First-principles data

With LAK on r²SCAN geometries, we obtain for InAlP2 in the P-4m2 structure with 6.25% substitution of In by C (6.8×10²⁰ cm⁻³) (ordered alloy, periodic array of neutral dopants, at the undoped r2SCAN lattice, site symmetry m, no spin-orbit coupling) (remark: not checked against measurements; another form is close in energy, and other methods may prefer it) a separation above the conduction band edge of the valley at 0.21 of the way from Γ to Z, undoped host of 0.137 eV and a height of the R conduction valley above the conduction band minimum, undoped host of 0.323 eV.